compound & symmetry & case & theory & remark & result \\
\hline
Mg2Pt9Ru & P4/mmm & - & PET-OMat-S (machine-learned potential) & - & formation energy -0.4 eV/atom \\
FeNi6Ge & P4/mmm & - & SCAN & - & net magnetic moment 0.8 μB/atom \\
Hg3SnTe3S & Cm & - & PET-OMAD-S (machine-learned potential) & without LO-TO splitting & highest zone-center phonon frequency 181 cm-1 \\
CrHgO2 & R-3m & parallel spins & DFT (r2SCAN) & - & volume 13 Å³/atom \\
Mn2Zr2CGe2 & I4/mmm & - & HSEsol & - & computed band gap 0.0 eV \\
CaCu2In & R-3m & - & r2SCAN+D4 & - & volume 21 Å³/atom \\
Sr2Ta3O8 & C2/m & - & DFT-PBEsol & - & formation energy -2.8 eV/atom \\
Fe7InN2 & P4/mmm & - & SOGGA & - & spin polarisation near the Fermi level -45.38 %; largest spin moment on one atom 2.840 μB \\
CaBi2TiO6 & P-6m2 & - & DFT (r2SCAN) & - & computed smallest direct gap 0.497 eV \\
Sc2MnCdC & P4/mmm & on the lattice of Sc2MnAuC & hybrid DFT (HSE06) & doubtful & density of states within about 0.2 eV of the Fermi level 0.363 states/eV per atom \\
CaAlBSnO6 & R3 & - & PET-OMat-S (machine-learned potential) & - & bulk modulus 96 GPa \\
Ca2RhZnO6 & C2/m & P = 2.5 GPa & DFT (LDA) & - & net magnetic moment 0.2 μB/atom \\